| compound | symmetry | system | theory | result | experiment |
|---|---|---|---|---|---|
| cubic Al3Zr | - | - | GGA-PBEsol | density of electronic states g(E) within roughly 0.2 eV on either side of the Fermi level 0.459 states/eV per atom; ⟨vF⟩ 7.128 10⁵ m/s; G_Hill 71.22 GPa; Hill Young's modulus EH 175.6 GPa; C11 189.4 GPa; C12 69.41 GPa | Al3Zr (tetragonal, I4/mmm): Young's modulus 196 GPa |
| Y2C | P-3m1 | - | r²SCAN | density of electronic states g(E) within roughly 0.2 eV on either side of the Fermi level 0.861 states/eV per atom; ⟨vF⟩ 2.251 10⁵ m/s; relative energy vs. the R-3m polymorph 30.38 meV/atom | - |
| Ti3Zn2Ga | P4/mmm | - | GGA-PBEsol | density of electronic states g(E) within roughly 0.2 eV on either side of the Fermi level 0.956 states/eV per atom; G_Hill 55.65 GPa; Hill Young's modulus EH 145.3 GPa; C11 154.0 GPa; C12 110.4 GPa; C13 105.3 GPa | - |
| Al2Ga2N3As | P3m1 | 10 GPa | GGA-PBEsol | density of electronic states g(E) within roughly 0.2 eV on either side of the Fermi level 0.211 states/eV per atom | - |
| Sn2PbBeTe4 | P2/m | - | r2SCAN-L | density of electronic states g(E) within roughly 0.2 eV on either side of the Fermi level 0.093 states/eV per atom | - |
| AlCuNiNb | P6_3mc | - | HSE | density of electronic states g(E) within roughly 0.2 eV on either side of the Fermi level 0.329 states/eV per atom | - |
| CoRhTa | P6_3/mmc | under biaxial strain of +3% in the (0001) plane | GGA-PBEsol | density of electronic states g(E) within roughly 0.2 eV on either side of the Fermi level 0.985 states/eV per atom; strain energy 40.87 meV/atom; half-trace of the in-plane stress tensor (compression negative) 15.35 GPa | - |
| WSi | P4/nmm | - | LAK | density of electronic states g(E) within roughly 0.2 eV on either side of the Fermi level 0.220 states/eV per atom; ⟨vF⟩ 5.255 10⁵ m/s | - |